First-principles data

In$_{12}$Ga$_{3}$Si$_{2}$N$_{13}$ (space group C2), widely separated impurity pair
functional: SCAN0
remark: doubtful
calculated largest energy gap near the Fermi level: 0.997 eV
calculated energy gap between occupied and unoccupied states: 0.997 eV

ordered Mg$_{0.4}$Cd$_{0.6}$Se$_{0.4}$Te$_{0.6}$ (space group Cm)
functional: HSE06
calculated largest energy gap near the Fermi level: 1.901 eV
calculated energy gap between occupied and unoccupied states: 1.901 eV

Cs2PdSeTe (space group Cm), Br substituting for Te, 1 in 7
functional: HSE06
calculated largest energy gap near the Fermi level: 0.992 eV
calculated energy gap between occupied and unoccupied states: 0.992 eV
total spin magnetic moment of the cell: 1 μB
maximum spin magnetic moment on a single atom: 0.499 μB

CsLi$_{2}$H$_{6}$N$_{3}$ (space group Cmcm), germanium-for-nitrogen substitution (5-fold site), 1 out of 12
functional: r2SCAN
calculated largest energy gap near the Fermi level: 1.376 eV
calculated energy gap between occupied and unoccupied states: 1.376 eV

BaP$_{2}$O$_{4}$H$_{4}$ (space group Ccce), neutral hydrogen self-interstitial, calculated in a cell of 44 atoms
functional: HSE06+D3(BJ)
calculated largest energy gap near the Fermi level: 3.361 eV
calculated energy gap between occupied and unoccupied states: 2.124 eV
total spin magnetic moment of the cell: 1 μB
maximum spin magnetic moment on a single atom: 0.102 μB

Ga3Al2B3P8 (space group P222)
functional: LDA
calculated largest energy gap near the Fermi level: 0.727 eV
calculated energy gap between occupied and unoccupied states: 0.727 eV

Mg2CdZn2Te5 (space group P1)
functional: HSE06
calculated largest energy gap near the Fermi level: 2.173 eV
calculated energy gap between occupied and unoccupied states: 2.173 eV

baddeleyite-type TiO$_{2}$, iron-for-titanium substitution, 1 out of 16
functional: r2SCAN50
calculated largest energy gap near the Fermi level: 4.263 eV
calculated energy gap between occupied and unoccupied states: 4.263 eV
total spin magnetic moment of the cell: 4 μB
maximum spin magnetic moment on a single atom: 3.902 μB
measured: undoped TiO2 (anatase, I41/amd): band gap 3.23 eV

Ba3CaFe2O9 (space group P-3m1), neutral Ca-on-Fe antisite, 30-atom cell
functional: HSE06
calculated largest energy gap near the Fermi level: 0.215 eV
calculated energy gap between occupied and unoccupied states: 0.000 eV
total spin magnetic moment of the cell: 2 μB
maximum spin magnetic moment on a single atom: 2.781 μB

stannite Cu$_{2}$HgGeS$_{4}$ (space group I$\bar{4}$2m)
functional: HSEsol
calculated largest energy gap near the Fermi level: 1.035 eV
calculated energy gap between occupied and unoccupied states: 1.035 eV
measured: Cu2HgGeS4 (high-temperature orthorhombic, Pmn21): band gap 1.6 eV

Na$_{2}$CoSnO$_{4}$ (space group P2/m), lead-for-tin substitution, 1 out of 4
functional: r2SCAN
calculated largest energy gap near the Fermi level: 0.657 eV
calculated energy gap between occupied and unoccupied states: 0.657 eV

Na3ScF6 (space group P21/c), H substituting for F (site 1 of 3), 1 in 24
functional: HSE06
calculated largest energy gap near the Fermi level: 6.484 eV
calculated energy gap between occupied and unoccupied states: 6.484 eV